Computed values

elemental sulfur [I4/mmm]; optB88-vdW; DOS within ~0.2 eV of EF: 0.347 states/eV per atom; ⟨vF⟩: 8.330 10⁵ m/s
C6H8O4 [P1]; r2SCAN+D3(BJ) (remark: doubtful); hole effective mass (harmonic mean over directions): 4.960 m0
double perovskite strontium aluminum tantalate [Fm-3m], under biaxial strain of +0.5% in the (110) plane; HSE; calculated band gap Eg: 4.75 eV
CoPdCu4Zn6 [I4/mmm]; HSE; ΔHf: -0.13 eV/atom
NbAs2 [C2/m], -3% biaxial strain in the (100) plane; SevenNet-l3i5+D3(BJ) (machine-learned potential); total energy per atom referenced to zero strain: 20.40 meV per atom; mean in-plane normal stress in the tension-positive convention: -6.190 GPa
As10Te3 [R-3m]; r2SCAN+D3(BJ); crystal density: 6.085 g/cm3; average nearest-neighbor distance ⟨dNN⟩: 2.650 Å; a: 3.860 Å; c-axis lattice parameter: 71.83 Å; average distance from the As site to the atoms in its nearest-neighbour shell: 2.654 Å
BaAg2GeSSe3 [Cm], -1.5% axial strain in the [100] direction; SevenNet-0 (machine-learned potential); V/N: 27.0 A^3/atom
Hg2PoTe [P4/mmm]; r²SCAN (remark: without LO-TO splitting); highest Γ-point phonon frequency: 111 1/cm